vdW-DF-cx gives trigonal Br6CrLiRb2 (space group P-3m1) a largest on-site spin moment of 2.911 μB.